With PBE, we obtain for calcite-type VBO3 (spins ferromagnetic) an energy of formation of -2.3 eV/atom.